HfIrSi in P-62m; a learned potential, harmonic, on a structure that the potential relaxed and DFT didn't; wavenumber of the lowest-lying q = 0 optical phonon computed with an ML potential (negative for an unstable mode) 62 1/cm; maximum phonon frequency at Γ from a machine-learned interatomic potential (no NAC) 404 1/cm; lowest phonon frequency at cell-doubling wavevectors from a machine-learning potential (negative if imaginary) 52 1/cm; most negative phonon frequency (MLIP, 0 if no imaginary modes) 0 1/cm; maximum phonon frequency (machine-learning potential) 422 1/cm; MLIP-predicted mean phonon wavenumber 204 1/cm
SICl in C2/c; a learned potential, harmonic, on a structure that the potential relaxed and DFT didn't; wavenumber of the lowest-lying q = 0 optical phonon computed with an ML potential (negative for an unstable mode) 6 1/cm; maximum phonon frequency at Γ from a machine-learned interatomic potential (no NAC) 534 1/cm; lowest phonon frequency at cell-doubling wavevectors from a machine-learning potential (negative if imaginary) -11 1/cm; maximum phonon frequency (machine-learning potential) 536 1/cm
RbVCl6 in R-3, element: Rb; a learned potential, harmonic, on a structure that the potential relaxed and DFT didn't; wavenumber of the lowest-lying q = 0 optical phonon computed with an ML potential (negative for an unstable mode) 53 1/cm; maximum phonon frequency at Γ from a machine-learned interatomic potential (no NAC) 349 1/cm; lowest phonon frequency at cell-doubling wavevectors from a machine-learning potential (negative if imaginary) 34 1/cm; most negative phonon frequency (MLIP, 0 if no imaginary modes) 0 1/cm; maximum phonon frequency (machine-learning potential) 396 1/cm; MLIP-predicted mean phonon wavenumber 162 1/cm
Ta2CoNiH4 in Amm2, element: H; a learned potential, harmonic, on a structure that the potential relaxed and DFT didn't; wavenumber of the lowest-lying q = 0 optical phonon computed with an ML potential (negative for an unstable mode) 100 1/cm; maximum phonon frequency at Γ from a machine-learned interatomic potential (no NAC) 1454 1/cm; lowest phonon frequency at cell-doubling wavevectors from a machine-learning potential (negative if imaginary) 45 1/cm; most negative phonon frequency (MLIP, 0 if no imaginary modes) 0 1/cm; maximum phonon frequency (machine-learning potential) 1468 1/cm; MLIP-predicted mean phonon wavenumber 740 1/cm
NaAu4Al4 in I422, element: Na; a learned potential, harmonic, on a structure that the potential relaxed and DFT didn't; wavenumber of the lowest-lying q = 0 optical phonon computed with an ML potential (negative for an unstable mode) 39 1/cm; maximum phonon frequency at Γ from a machine-learned interatomic potential (no NAC) 396 1/cm; lowest phonon frequency at cell-doubling wavevectors from a machine-learning potential (negative if imaginary) 21 1/cm; most negative phonon frequency (MLIP, 0 if no imaginary modes) 0 1/cm; maximum phonon frequency (machine-learning potential) 401 1/cm; MLIP-predicted mean phonon wavenumber 175 1/cm
CaSiB5 in P4mm; a learned potential, harmonic, on a structure that the potential relaxed and DFT didn't; wavenumber of the lowest-lying q = 0 optical phonon computed with an ML potential (negative for an unstable mode) 167 1/cm; maximum phonon frequency at Γ from a machine-learned interatomic potential (no NAC) 1205 1/cm; lowest phonon frequency at cell-doubling wavevectors from a machine-learning potential (negative if imaginary) 50 1/cm; most negative phonon frequency (MLIP, 0 if no imaginary modes) 0 1/cm; maximum phonon frequency (machine-learning potential) 1205 1/cm; MLIP-predicted mean phonon wavenumber 527 1/cm
BaAg2Sn2 in I4/mmm; PET-MAD, harmonic (on a structure that the potential relaxed and DFT didn't); wavenumber of the lowest-lying q = 0 optical phonon computed with an ML potential (negative for an unstable mode) 5 1/cm; maximum phonon frequency at Γ from a machine-learned interatomic potential (no NAC) 155 1/cm; lowest phonon frequency at cell-doubling wavevectors from a machine-learning potential (negative if imaginary) 3 1/cm; most negative phonon frequency (MLIP, 0 if no imaginary modes) -11 1/cm; maximum phonon frequency (machine-learning potential) 163 1/cm
Zr5F16 in P4/nnc; a learned potential, harmonic, on a structure that the potential relaxed and DFT didn't; wavenumber of the lowest-lying q = 0 optical phonon computed with an ML potential (negative for an unstable mode) 52 1/cm; maximum phonon frequency at Γ from a machine-learned interatomic potential (no NAC) 634 1/cm; lowest phonon frequency at cell-doubling wavevectors from a machine-learning potential (negative if imaginary) 28 1/cm; most negative phonon frequency (MLIP, 0 if no imaginary modes) 0 1/cm; maximum phonon frequency (machine-learning potential) 635 1/cm; MLIP-predicted mean phonon wavenumber 303 1/cm
Tl2PtBr4 in P4/mmm; a learned potential, harmonic, on a structure that the potential relaxed and DFT didn't; wavenumber of the lowest-lying q = 0 optical phonon computed with an ML potential (negative for an unstable mode) 40 1/cm; maximum phonon frequency at Γ from a machine-learned interatomic potential (no NAC) 234 1/cm; lowest phonon frequency at cell-doubling wavevectors from a machine-learning potential (negative if imaginary) 17 1/cm; most negative phonon frequency (MLIP, 0 if no imaginary modes) 0 1/cm; maximum phonon frequency (machine-learning potential) 239 1/cm; MLIP-predicted mean phonon wavenumber 96 1/cm
SrBiI in P4/nmm; PET-MAD, harmonic (on a structure that the potential relaxed and DFT didn't); wavenumber of the lowest-lying q = 0 optical phonon computed with an ML potential (negative for an unstable mode) -39 1/cm; maximum phonon frequency at Γ from a machine-learned interatomic potential (no NAC) 130 1/cm; lowest phonon frequency at cell-doubling wavevectors from a machine-learning potential (negative if imaginary) -38 1/cm; most negative phonon frequency (MLIP, 0 if no imaginary modes) -39 1/cm; maximum phonon frequency (machine-learning potential) 143 1/cm
(CF4)(ClF3) in Cm; PET-MAD, harmonic, on a structure that the potential relaxed and DFT didn't; wavenumber of the lowest-lying q = 0 optical phonon computed with an ML potential (negative for an unstable mode) 34 1/cm; maximum phonon frequency at Γ from a machine-learned interatomic potential (no NAC) 1236 1/cm; lowest phonon frequency at cell-doubling wavevectors from a machine-learning potential (negative if imaginary) -2 1/cm; maximum phonon frequency (machine-learning potential) 1260 1/cm
Na3PO4 in R3c; a learned potential, harmonic, on a structure that the potential relaxed and DFT didn't; wavenumber of the lowest-lying q = 0 optical phonon computed with an ML potential (negative for an unstable mode) 48 1/cm; maximum phonon frequency at Γ from a machine-learned interatomic potential (no NAC) 1063 1/cm; lowest phonon frequency at cell-doubling wavevectors from a machine-learning potential (negative if imaginary) 67 1/cm; most negative phonon frequency (MLIP, 0 if no imaginary modes) 0 1/cm; maximum phonon frequency (machine-learning potential) 1113 1/cm; MLIP-predicted mean phonon wavenumber 401 1/cm
Sb2SiO5 in C2/c; a learned potential, harmonic, on a structure that the potential relaxed and DFT didn't; wavenumber of the lowest-lying q = 0 optical phonon computed with an ML potential (negative for an unstable mode) 27 1/cm; maximum phonon frequency at Γ from a machine-learned interatomic potential (no NAC) 1085 1/cm; lowest phonon frequency at cell-doubling wavevectors from a machine-learning potential (negative if imaginary) 20 1/cm; maximum phonon frequency (machine-learning potential) 1116 1/cm
Ti3NiH4 in P4/mmm, element: H; a learned potential, harmonic, on a structure that the potential relaxed and DFT didn't; wavenumber of the lowest-lying q = 0 optical phonon computed with an ML potential (negative for an unstable mode) 142 1/cm; maximum phonon frequency at Γ from a machine-learned interatomic potential (no NAC) 1392 1/cm; lowest phonon frequency at cell-doubling wavevectors from a machine-learning potential (negative if imaginary) -40 1/cm; most negative phonon frequency (MLIP, 0 if no imaginary modes) -51 1/cm; maximum phonon frequency (machine-learning potential) 1417 1/cm
RbHg4Tl3 in P4/mmm, element: Rb; PET-MAD, harmonic (on a structure that the potential relaxed and DFT didn't); wavenumber of the lowest-lying q = 0 optical phonon computed with an ML potential (negative for an unstable mode) -16 1/cm; maximum phonon frequency at Γ from a machine-learned interatomic potential (no NAC) 94 1/cm; lowest phonon frequency at cell-doubling wavevectors from a machine-learning potential (negative if imaginary) -28 1/cm; most negative phonon frequency (MLIP, 0 if no imaginary modes) -28 1/cm; maximum phonon frequency (machine-learning potential) 94 1/cm
Li4BSb in Cmmm; a learned potential, harmonic, on a structure that the potential relaxed and DFT didn't; wavenumber of the lowest-lying q = 0 optical phonon computed with an ML potential (negative for an unstable mode) 16 1/cm; maximum phonon frequency at Γ from a machine-learned interatomic potential (no NAC) 1437 1/cm; lowest phonon frequency at cell-doubling wavevectors from a machine-learning potential (negative if imaginary) -79 1/cm; most negative phonon frequency (MLIP, 0 if no imaginary modes) -79 1/cm; maximum phonon frequency (machine-learning potential) 1541 1/cm